Calculated properties

| Crystal | Symmetry | System | Functional | Remark | Result |
|---|---|---|---|---|---|
| amorphous TiSi₂O₆ network | - | one CO molecule, at one cell's lowest site, centred 2.92 Å from the nearest atom of the undisturbed glass, closest contact C to Ti 2.50 Å, at rest | r2SCAN+rVV10 | a learned potential made the glass; bonds of the glass change | net charge of the molecule from Bader analysis 0.03 e; internuclear distance of the molecule's bond 1.131 Å; maximum displacement magnitude among the glass matrix atoms 0.66 Å; strain energy stored in the glass 0.25 eV |
| O vacancy with added 2 Cl near the interface of SiO2 on Si(001) (model 2) | - | 0.8 Å into the Si from interface 1 | DFT-r2SCAN | one site in one model; one charge is only metastable; the passivant doesn't stay bonded at the defect; includes a wider rearrangement of the stack; the same calculation in HSE06 missed its lab check | ε(0/-2) − E_VBM, Si 1.49 eV |
| wurtzite GaN | P63mc | As on N's site next to Be on Ga's site, charge 0, spin 1/2, about Cs symmetry, nucleus: Ga with 3 N at 1.92 to 1.94 Å and 1 As at 2.30 Å, 2.3 Å from the atom with the most spin, mean of 2 alike | DD-PBE0 on HSE06 geometries | - | ⁶⁹Ga quadrupolar coupling constant CQ 9.99 MHz; ∫(ρ↑ − ρ↓) dV over the atom's Voronoi cell 0.018 electrons |
| a single Sn adatom at an A step (with a square microfacet) of Re(0001) | - | - | transition-state theory on PBEsol with r2SCAN+rVV10's prefactor | the same calculation in r2SCAN+rVV10 missed its lab check on barriers; the prefactor is assumed, and may be tenfold off | single-path rate of adatom descent at the step via atomic exchange at 25 °C 45 s⁻¹; single-path rate of adatom descent at the step via atomic exchange at 100 °C 5500 s⁻¹; single-path rate of adatom descent at the step via atomic exchange at 250 °C 1.3e+06 s⁻¹; single-path rate of adatom descent at the step via atomic exchange at 400 °C 2.7e+07 s⁻¹ |
| amorphous 3:2:1 indium-gallium-zinc oxide | - | In atom (bonded to 5 O at 2.11 to 2.15 Å), defect-free, quenched sample 3 | r2SCAN with semicore states | such values missed their lab check, which had only other elements; a learned potential made the glass | ¹¹⁵In quadrupole coupling C_Q (eQV_zz/h) -182 MHz |
| fivefold site of GaF₃(011̄2) | - | reaction GaH2* + F* + H2(g) → GaH3* + HF(g) at a top Ga atom (originally bonded to 5 F), 2.01 nm² cell | RPBE//r2SCAN+rVV10 | not checked against measurements; a state may be metastable | reaction energy for uptake of the ligand 0.83 eV |
| MgO | Fm-3m | B on Mg's site next to Li on Mg's site, charge -1, spin 1/2, about Cs symmetry, nucleus: O with 6 Mg at 2.04 to 2.12 Å, 4.16 Å from the atom with the most spin, mean of 2 alike | r2SCAN on HSE06 geometries | - | ¹⁷O NQCC -0.23 MHz; ∫(ρ↑ − ρ↓) dV over the atom's Voronoi cell 0.003 electrons |
| dicobalt hexacarbonyl tert-butylacetylene adsorbed on amorphous Al2O3 with 7.2 F per nm² | - | coverage 0.45 per nm², intact | r2SCAN+rVV10 | one small patch, and a learned potential made the glass; the surface is metastable, as it has a lower form | surface deformation energy 0.38 eV; adsorbate strain energy (distortion/interaction analysis) 0.23 eV; E_int between the deformed adsorbate and surface -1.94 eV; nonlocal correlation contribution to the adsorption energy (dispersion) -0.66 eV |
| gaseous GeHF | - | name: fluorogermylene | binary-encounter-Bethe (BEB) theory on G0W0 levels//ωB97X-D3(BJ) | this method missed its lab check | maximum total ionisation cross section by electron impact 4.98 Å² |
| amorphous indium gallium oxide with an atomic In:Ga ratio of 1:5 | - | O atom (bonded to 1 In and 2 Ga; 2.97 Å from the defect) at interstitial H (charge -1; as H on metal; nearest metals Ga at 1.5 Å, In at 2.2 Å, Ga at 2.7 Å, Ga at 3.1 Å and Ga at 3.2 Å) | LAK on r2SCAN geometries | such values missed their lab check; a learned potential made the glass; usually not the lowest form at this charge | ¹⁷O NMR quadrupolar coupling parameter C_Q 4.59 MHz |
| wurtzite AlN | P6₃mc | tungsten-on-aluminum substitution (WAl), charge +2, 1 unpaired electron, no free-carrier scattering, 1e20 defects/cm³, averaged over directions | PBEsol (partly with r2SCAN force constants) + T-matrix and Boltzmann transport | the same calculation in r2SCAN missed its lab check on dopants that give free carriers; the defect's scattering is probably a little low; leaves out scattering by the defect's spin or reorientation; from a small supercell, whose images affect the defect strongly; the force constants are rough; sensitive to a small gap between the defect's levels | reduction in lattice thermal conductivity at room temperature 73 %; increase in inverse thermal conductivity at room temperature 8.5 m K/kW |
| single N atom inserted into amorphous W₂C | - | in one cell, at the most stable site, with nearby atoms W 2.02, W 2.05, W 2.07, W 2.13, W 2.55 Å away | DFT-r2SCAN | a most stable site has a host atom moved to another place, and a lower one may have been missed; a learned potential made the glass | N vibrational frequency (frozen host, lowest of three modes) 405 cm^-1; middle of the three N normal-mode frequencies in a rigid host 498 cm^-1; highest of the three N vibrational frequencies with host atoms fixed 621 cm^-1 |
| tetragonal SrTiO₃ | I4/mcm | vacancy–aluminum defect pair (VO–AlTi), charge +2, spin 1/2, on the O site with 4 Sr and 2 Ti at a mean 2.49 Å, about C1 symmetry | DD-PBE0 on HSE06 geometries | some of the distortion may be the host's own | sum of Al atomic spin populations -0.01 electrons; sum of O atomic spin populations 1.04 electrons; sum of Sr atomic spin populations -0.01 electrons; sum of Ti atomic spin populations -0.02 electrons |
| amorphous form of In₂O₃ | - | O atom (bonded to 4 In; 2.98 Å from the defect) at an O vacancy (charge +2; the missing O was bonded to 4 In; nearest metals In at 2.3 Å, In at 2.5 Å, In at 2.5 Å, In at 2.7 Å and In at 3.7 Å) | DFT-r2SCAN | not checked against measurements; a learned potential made the glass; without the cell's charged background, about 0.2 eV higher per unit of positive charge; with the core hole its sign may differ | initial-state contribution to the O 1s binding energy shift from the average over O atoms in the defect-free film 0.50 eV; initial-state oxygen 1s core-electron binding energy minus that of the same atom without the defect 0.39 eV |
| α-cristobalite SiO2(101) with 4.9 single silanols per nm² | - | loss peak (mostly the O-H stretch of weakly hydrogen-bonded OH bonded to Si; the higher in wavenumber of 2 such) in the infrared difference spectrum (after less before, reacting groups only, field normal to the surface, 20 cm-1 line width) of the step O-H* + Hf(OiPr)4 → O-Hf(OiPr)3* + iPrOH, 1.6 nm² cell | r2SCAN+rVV10 | not checked against measurements; the product may have lower forms | magnitude of the negative IR difference peak per cell, as the intensity of one line of equal height 12 km/mol |
| the gas-phase ligand exchange MoOF4 + TiCl4 → MoOClF3 + TiCl3F | - | - | transition-state theory with Eckart tunneling on r2SCAN-D4//ωB97X-D3(BJ) | not checked against measurements; part of the path wasn't followed, so the barrier may be higher | log10(k∞/cm³ molecule⁻¹ s⁻¹) at 100 °C -17.6; log10(k∞/cm³ molecule⁻¹ s⁻¹) at 200 °C -16.9; log10(k∞/cm³ molecule⁻¹ s⁻¹) at 300 °C -16.4; log10(k∞/cm³ molecule⁻¹ s⁻¹) at 400 °C -16.1 |
| the reaction CH3CH(CH3)OH* → CH3CH(CH3)O* + H* on Ru(0001) precovered with 4.9 C2H5 per nm² | - | 1.02 nm² cell | rev-vdW-DF2 | this method missed its lab check on clean surfaces' barriers; the layer has a lower arrangement that the search missed; the search may have missed a lower arrangement of the layer | intrinsic activation energy of the surface step, from the adsorbed reactant 0.62 eV; transition-state energy relative to that on the clean surface, both referenced to the gas phase 0.25 eV |
| diffusion of the interstitial Cu along the Σ13 (320)[001] symmetric tilt grain boundary in rock-salt TiN | - | - | RPBE | not checked against measurements; a path might leave an antisite behind; may depend on the cell's width | migration energy barrier in the [23̄0] direction 6.36 eV; excess migration barrier over bulk for the easiest direction 0.99 eV; migration barrier in the easiest direction minus the bulk's, plus the segregation energy -5.35 eV |
| product complex of the gas-phase protolysis RhF₆ + HN(CH₃)₂ → Rh(N(CH₃)₂)F₅ + HF | - | quartet | ωB97X-D3(BJ) | - | H–F distance (bond formed in the reaction) 0.95 Å; Mayer bond order of the new H–F bond made by the reaction 0.89 |
| amorphous gallium zinc oxide with an atomic Ga:Zn ratio of 5:1 | - | Zn atom (bonded to 4 O; 3.26 Å from the defect) at an O vacancy (charge 0; the missing O was bonded to 3 Ga; nearest metals Ga at 1.5 Å, Ga at 1.5 Å, Ga at 2.0 Å, Ga at 3.2 Å and Zn at 3.3 Å) | DFT-r2SCAN | not checked against measurements; a learned potential made the glass; with the core hole its sign may differ | initial-state contribution to the Zn 1s binding energy shift from the average over Zn atoms in the defect-free film -0.20 eV; initial-state zinc 1s core-electron binding energy minus that of the same atom without the defect -0.34 eV |
| monoclinic HfO₂ | P2₁/c | interstitial tungsten (Wᵢ), net spin 1 μB at charge +5 and 0 μB at charge +4 | DFT-r2SCAN | the spin is unsure; an unsure charge correction; the host also self-traps holes; such energies were too low in their lab check | vertical luminescence energy for valence-band hole capture, initial defect charge +4 0.45 eV; vertical photoionisation energy for hole release from charge state +5 2.02 eV |
| the reaction CH3CH(CH3)OH* → CH3CH(CH2)OH* + H* on Mo(110) precovered with 1.8 CH2CHCHCH2 per nm² | - | 1.12 nm² cell | harmonic transition-state theory on optB88-vdW//rev-vdW-DF2 | the same calculation in rev-vdW-DF2 missed its lab check on clean surfaces' barriers; the layer has a lower arrangement that the search missed; may be too fast, as any rise to the separated fragments isn't counted | decadic logarithm of the forward rate coefficient in s⁻¹ at 200 °C 6.4; decadic logarithm of the forward rate coefficient in s⁻¹ at 300 °C 7.4; decadic logarithm of the forward rate coefficient in s⁻¹ at 400 °C 8.1 |
| gaseous BMe2(OMe) | - | name: methoxydimethylborane | binary-encounter-Bethe (BEB) theory on G0W0 levels//ωB97X-D3(BJ) | not checked against measurements | incident electron energy at maximum ionization cross section 76 eV |
| aqueous-solution reaction H₃PO₄ + Hf(OH)₃(NHHf(OH)₃) ⇌ P(O)(OH)₂(OHf(OH)₃) + Hf(OH)₃(NH₂), read left to right | - | undissociated molecules at 1 mol/L in pure water, no explicit solvent | ωB97M-V/SMD//B3LYP-D4 | checked against only a few measurements | free-energy change ΔG from reactants to products at 25 °C -89.9 kJ mol⁻¹; electronic energy change of the reaction -87.0 kJ mol⁻¹ |